Calculated properties

Crystal & Space group & Case & Functional & Remark & Result \\
\hline
amorphous In-Ga oxide (In:Ga = 3:1) & - & In atom (bonded to 5 O and 1 H; to 6 O without the defect; 2.36 Å from the defect) (the lower in coupling of 2 such) at an O vacancy holding two H (charge +2; as one H on metal and a hydroxyl; the missing O was bonded to 2 In and 2 Ga; nearest metals Ga at 1.8 Å, In at 2.4 Å, Ga at 2.4 Å, In at 2.4 Å and Ga at 3.4 Å) & HSE06 on r²SCAN geometries & such values missed their lab check, which had only other elements; a learned potential made the glass & C_Q(¹¹⁵In) -292 MHz \\
amorphous phase of In-Ga-Zn-O with 1:1:4 cation stoichiometry & - & Ga atom (bonded to 4 O at 1.85 to 1.90 Å), quenched structure 5, no defects & r²SCAN with semicore states & such values missed their lab check; a learned potential made the glass; the sign means little, as η is near 1 & ⁷¹Ga QCC (C_Q) -11.8 MHz \\
second transition state in the aqueous cleavage of the Ge-O bond of Ge(OH)F2-OSiH3 (a cluster model of SiGe's oxide) by acid hydrolysis with H3O⁺ & - & 3 further explicit waters, etchant at 1 mol/L, associative path; at this point: 2 H transfers & ωB97M-V/SMD//B3LYP-D4 & - & Wiberg bond index of the Ge–O bond to the leaving group 0.76; IAO charge on the central Ge atom 1.84 e; IAO partial charge of the leaving oxygen atom -0.97 e \\
solid FeF$_3$ & R-3c & etch reaction FeF3(s) + 2 HCl(g) → FeFCl2(g) + 2 HF(g) & RPBE//r²SCAN+rVV10 & only r2SCAN+rVV10 has a lab check's verdict & ΔE$_{overall}$ per atom removed 0.60 eV \\
monoclinic zirconia & No. 14 & vanadium-on-Zr substitution, charge +2, spin 1/2, about C1 symmetry, nucleus: O with 3 Zr at 2.05 to 2.16 Å, 2.61 Å from the atom with the most spin & DD-PBE0 on HSE06 geometries & a lower, rearranged state exists & Fermi contact hyperfine coupling a$_{iso}$ of ¹⁷O -11.7 MHz; axial component of the ¹⁷O hyperfine tensor, (A∥ − A$_{iso}$)/2 -14.7 MHz; C$_Q$(¹⁷O) -0.85 MHz; spin density integrated over the atom's Voronoi cell 0.087 electrons \\
pristine Pt(111) & - & ordered monolayer of the alkyne C10H18 (R-C≡CH → RCC* + ½ H2, R = octyl), coverage 3.75 molecules nm⁻², 1 per surface cell & optB88-vdW on rev-vdW-DF2 geometries & not checked against measurements & energy change per molecule on reaction of the gas with the uncoated surface (negative if energy is released) -1.96 eV \\
single In atom adsorbed at an A-type, square-microfaceted step of Rh(111) & - & - & GGA-PBEsol & - & distance to the closest Rh atom at the foot of the step 2.72 Å; Bader atomic charge at the step foot 0.50 e; absolute value of the Hirshfeld magnetic moment at the step's foot 0.00 μB \\
α-quartz silica & - & Sn-Al pair (Sn$_{Si}$–Al$_{Si}$), spin-polarized, total moment 1 μB at charge state 0 and 0 μB at charge state -1 & HSE06 + one-dimensional multiphonon theory & the pair isn't bound at some charges; from an extrapolated curve; near or past the s-wave limit, so it only shows fast capture; depends on where the coupling is taken; such values missed their lab check badly, and real capture can be far faster & hole capture cross section by direct multiphonon emission at room temperature for the defect in charge state -1 3.3e-13 cm²; hole capture cross section by direct multiphonon emission at 150 K for the defect in charge state -1 5.4e-13 cm²; hole capture cross section by direct multiphonon emission at 450 K for the defect in charge state -1 2.8e-13 cm²; C$_p$ (300 K, direct multiphonon capture, defect charge q = -1 before capture) 1.9e-06 cm³/s; thermal activation energy of σ$_p$ near 300 K, hole capture by the defect in charge state -1 -0.01 eV \\
product adduct in the gas-phase ligand-exchange reaction of RuHCl$_3$ with AlH$_3$ to give RuH$_2$Cl$_2$ and AlH$_2$Cl & - & multiplicity: singlet & PBE0-D3(BJ)//ωB97X-D3(BJ) & not checked against measurements; a ground state's spin is unsure & enthalpy minus the summed enthalpies of the isolated reactants, all at 298 K -297.0 kJ mol⁻¹ \\
indium phosphide (InP) & No. 216 & Ge_In substitutional defect at a 30° Shockley partial with In core, Burgers vector 1/6⟨112⟩, line along ⟨110⟩, glide plane (111), core structure: glide set, with its core atoms paired along the line, one defect per 16.7 Å of line & HSE06 on r²SCAN geometries & the same calculation in r2SCAN missed its lab check in Si; includes the potential of a charged line, which depends on the cell & binding energy to the dislocation in charge state +1 (positive = attractive) 0.94 eV \\
AlCl3 on Al/Ni-terminated NiAl(110) with preadsorbed acac (2.4 nm⁻²) & - & 1.64 nm² cell, acac: acetylacetonate & r²SCAN+rVV10//rev-vdW-DF2 & the same calculation in rev-vdW-DF2 missed its lab check on clean surfaces & adsorption energy E$_{ads}$ (negative = bound) -1.92 eV \\
gallium antimonide (GaSb) & No. 216 & Te substituting for Sb at the Ga core of a 30° Shockley partial, Burgers vector 1/6⟨112⟩, line along ⟨110⟩, glide plane (111), core structure: glide set, with its core atoms paired along the line, one defect per 17.3 Å of line & r²SCAN & - & nearest-neighbor distance of Te in bulk, q = +1 2.76 Å; Löwdin partial charge of Te in the bulk for the +1 charge state 0.28 e \\
reaction ScCp2* + H* → Sc(Cp)* + CpH* on Sc/Si-terminated ScSi(010) (axes c < a < b) & - & - & RPBE//rev-vdW-DF2 & the path's real top is probably higher; only an estimate, as no saddle converged & activation energy relative to the separately adsorbed reactants 2.44 eV \\
disilicon dinitride oxide (Si$_2$N$_2$O) & - & primary O recoil, sinoite, lattice axes ordered c < b < a, site with 2 bonds to Si, 200-atom cell, 0 K, primary knock-on directed roughly 3° off [010], 74° from the nearest bond direction, line passing 1.6 Å from the Si atom 0.4 Å ahead, single MD trajectory, recoil energy 18.8 eV & r²SCAN molecular dynamics & - & d$_{min}$(O–Si) reached in the cell 1.51 Å; minimum Si–Si pair separation r$_{min}$ attained in the simulation box 2.27 Å \\
clean Si(001)-2×1 terminated by a monolayer of Sb & - & reaction Pb (adatom) + Sb (top layer) → Pb (top layer) + Sb (adatom) (incorporation of an adatom), cell cross-section 2.36 nm² parallel to the surface & r²SCAN+rVV10 & - & avg. Pb-substrate bond distance (adatom) 3.24 Å \\
hydroxyl-terminated hexagonal La$_2$O$_3$(0001) with a surface OH density of 10.0 nm⁻² & - & O atom (in C6H17HfN2O; bonded to H and Hf, and to La of the surface; accepting an H bond from O) of the adsorbed product of the step O-Hf(NEtMe)3* + H2O → O-Hf(NEtMe)2(OH)* + HNEtMe (earlier: Hf(NEtMe)4 binds at O-H and loses NEtMe as HNEtMe), at a coverage of 0.83/nm² & r²SCAN ΔSCF on r²SCAN+rVV10 geometries & not checked against measurements; one of several forms of this termination; the surface is metastable, as it has a lower form; the product may have lower forms & initial-state contribution to the O 1s core-level shift relative to O bonded to 2 H in gas-phase H$_2$O -1.82 eV \\
antimony cluster (n = 3) on a bare WC(0001) substrate with an tungsten-terminated surface & - & lowest-energy structure lying parallel to the surface & r²SCAN+rVV10 & - & shortest intracluster Sb–Sb distance 3.50 Å; minimum distance to surface W atoms 2.73 Å; net atomic charge summed over the cluster, Bader method -0.86 e; net spin magnetisation of the cluster by Hirshfeld partitioning 0.0 μB; cluster adhesion energy referenced to the unrelaxed gas-phase cluster in its supported shape (positive means bound) 12.30 eV \\
4H-silicon carbide & No. 186 & Co interstitial defect, 4H polytype, charge -1, atom: Si with 4 C at 1.88 to 1.95 Å and 1 Co at 2.22 Å, 2.2 Å from the defect & HSE06 ΔSCF on r²SCAN geometries & such values missed their lab check; the frozen core may make Si's shifts 10 to 20% too large & silicon 2p core-electron binding energy minus its value at the same site in the defect-free lattice -0.53 eV; Si 2p core-level binding energy shift relative to the average over Si sites in the perfect crystal -0.51 eV \\
bare monoclinic HfO2(001) & - & surface Hf atom (bonded to 6 O, and to O of the adsorbate; 1.1 Å below the adsorbate-free surface's top heavy atom) beside intact adsorbed hexafluoroacetylacetone (enol), coverage 0.95 per nm² & r²SCAN ΔSCF on r²SCAN+rVV10 geometries & its lab check passed, but had no case like this; the surface is metastable, as it has a lower form; at best metastable, as a reacted form is lower; a bond of the surface opens; less sure for a transition metal in a compound & binding energy offset of the hafnium 4f7/2 photoemission peak from the substrate's own peak 0.16 eV; initial-state part of BE(Hf 4f7/2) − BE(substrate Hf 4f7/2) 0.03 eV; final-state component of the Hf 4f7/2 CLS (referenced to the substrate line) 0.13 eV \\
niobium diboride (NbB$_2$) & No. 191 & vacancy-mediated Ti diffusion, substitutional on the Nb site, paired with V_Nb & RPBE on r²SCAN geometries & not checked against measurements; activation energies built on it missed their lab check & migration energy in the (001) plane 5.94 eV; upper bound on the barrier to 3D long-range migration, E$_m$ 8.13 eV; highest transition-state energy among the impurity hops, referenced to the ground-state impurity–vacancy complex 4.94 eV \\
Si(100)-(2×1):H with one H per dimer Si atom & - & one impact of a neutral 25 eV He atom, polar angle 0°, aim 0.1 Å from highest Si, trajectory clearing H at 1.4 Å above the top by 0.58 Å and Si at the top by 0.10 Å, T$_{slab}$ = 0 K, at F$_{max}$ on the projectile & PBEsol on r²SCAN geometries & not checked against measurements; one trajectory, not a mean & potential energy relative to the slab at rest and the projectile at infinity 12.29 eV \\
antipolar o-HfO$_2$ (Pbca) with 3.12% of cation sites occupied by Ca and 3.12% by W & - & σ = 0, single SQS configuration, Hf$_{30}$CaWO$_{64}$ & r²SCAN+rVV10 & - & volume per cation 32.94 Å^3 \\
GaAl$_3$P$_4$ & No. 215 & As interstitial defect, chemically ordered alloy & DD-RSH-CAM & the guest may have taken a host atom's site & r$_{min}$(As–P), charge state q = +4 2.36 Å \\
slab model of the tetragonal Hf$_{0.5}$Zr$_{0.5}$O$_2$ (112) surface (P42/nmc, free-standing, 8 cation layers) & - & indices in the a, b, c = 3.6, 3.6, 5.2 Å setting, Hf/Zr alternating plane by plane, after adsorption of 1 NH$_3$ per side per 37 Å² cell & r²SCAN+rVV10 & not checked against measurements; it may have no barrier to the lower form; only metastable & surface stress σ$_s$ parallel to the 5.06 Å side of the cell (+ tensile, − compressive) -1.94 N/m; transverse surface stress (90° to the 5.06 Å cell axis, tensile > 0) 2.77 N/m; magnitude of the surface shear stress along the 5.06 Å cell edge 0.99 N/m \\
initially clean (100) surface of cubic TaN after 2.6 N per nm² were each replaced by 3 F & - & removal of one surface atom as TaF(g), simulation cell with a 0.77 nm² cross-section parallel to the surface & r²SCAN+rVV10 & not checked against measurements; an upper bound; its electronic state is in doubt; r2SCAN+rVV10's magnetism here may be an artefact; the starting surface has a lower form & energy of removal at the most favourable site found, using surface ligands where any are needed 8.53 eV \\
perovskite CaTiO$_3$:Bi,Sc (1 Bi_Ca + 1 Sc_Ti per 8 f.u.) & - & one SQS supercell relaxed to zero stress, P1 symmetry, pseudocubic a ≤ b ≤ c & GGA-PBEsol & not checked against measurements & unit cell parameter a 3.829 Å; cell length b 3.840 Å; unit-cell dimension c 3.843 Å; unit-cell volume per formula unit (V/Z) 56.49 Å^3 \\
gas-phase protolysis of the vanadium complex V(N(CH$_3$)$_2$)4 by CH$_3$OH to give V(N(CH$_3$)$_2$)3(CH$_3$O) + HN(CH$_3$)$_2$ & - & - & ωB97X-D3(BJ) & - & S(TS) − S(separated reactants) at 298 K and 1 bar on the doublet spin surface -180.3 J/(mol K); zero-point energy of the doublet transition state relative to the separated reactants -0.9 kJ mol⁻¹ \\
Aurivillius-phase SrBi2Ta2O9 & Cmc21 & Ca on Sr's site & HSE & a further charge may be stable & only thermodynamically stable charge state 0.00 e \\
rutile (titanium dioxide) & - & Ta-on-Ti substitution, spin-polarized, total moment 0 μB at charge state +1 and 1 μB at charge state 0 & HISS & the carrier changes its orbital on the way; depends on the cell's size; such barriers missed their lab check, and real ones can be far lower & Marcus barrier for electron capture in charge state +1 0.02 eV \\
gaseous Mo(CO)5(NMe3) & - & name: pentacarbonyl(trimethylamine)molybdenum & ωB97M-V//ωB97X-D3(BJ) & - & ΔE for cation relaxation from the neutral equilibrium structure -0.35 eV; energy change of the anion on relaxation from the neutral geometry (anion consists of weakly bound fragments) -0.42 eV \\
Ru$_2$Al$_3$ & No. 139 & Zr-on-Al substitution, most stable of the symmetry-inequivalent sites & PBEsol on r²SCAN geometries & not checked against measurements & dissolution energy of Zr with elemental bulk Zr and Al as reference states -0.12 eV \\
Mo((CH$_3$)$_3$CN)2Cl$_2$* → Mo((CH$_3$)$_3$CN)Cl$_2$* + (CH$_3$)$_3$CN* on Mo(110) with 14.3 Zn nm⁻² preadsorbed & - & 1.75 nm² of surface per periodic cell & r²SCAN+rVV10//rev-vdW-DF2 & the same calculation in rev-vdW-DF2 missed its lab check on clean surfaces' barriers; the barrier may be far too high, as the top wasn't joined to the reactant; no saddle, as the path falls straight to the products & top of the proposed energy profile, with the gas-phase reactant as the zero of energy -0.92 eV \\